DFT results

Ra2P2S6 (space group P21/c)
functional: r2SCAN+rVV10
mean atomic volume: 26.3 Å³/atom

Rb3SbTe3 (space group No. 198)
functional: r2SCAN+rVV10
mean atomic volume: 43.6 Å³/atom

Cu2Au9Be (space group No. 63)
functional: DFT (r2SCAN)
mean atomic volume: 15.9 Å³/atom

ScTi2Ru4Bi (space group No. 139)
functional: DFT (PBEsol)
mean atomic volume: 15.4 Å³/atom

La3O2(O2)3 (space group No. 8)
functional: DFT (r2SCAN)
mean atomic volume: 14.3 Å³/atom

La2AlRhO6 (space group No. 26)
functional: DFT (r2SCAN)
mean atomic volume: 11.7 Å³/atom

K8Sr8PbSn7HCl38F (space group No. 1)
functional: r2SCAN+rVV10
mean atomic volume: 26.3 Å³/atom

TlZr4Te5 (space group No. 187)
functional: r2SCAN+rVV10
mean atomic volume: 26.0 Å³/atom

BaCu2SnS4 (space group No. 20)
functional: DFT (r2SCAN)
mean atomic volume: 24.3 Å³/atom

AcPtPb (space group No. 189)
functional: DFT (r2SCAN)
mean atomic volume: 26.8 Å³/atom

MgGa2N2 (space group R-3m)
functional: DFT (r2SCAN)
mean atomic volume: 11.6 Å³/atom

CuV2O6 (space group No. 15)
functional: r2SCAN+U
mean atomic volume: 13.7 Å³/atom

Cs16Ag7Bi8InBr48 (space group No. 146)
functional: HSEsol
mean atomic volume: 35.6 Å³/atom

Ba3SiO4 (space group I4/mcm)
functional: DFT (r2SCAN)
mean atomic volume: 19.0 Å³/atom

In3Zr6N4 (space group No. 187)
functional: DFT (r2SCAN)
mean atomic volume: 16.4 Å³/atom

Hf3Os2Pd2 (space group No. 139)
functional: DFT (PBEsol)
mean atomic volume: 16.6 Å³/atom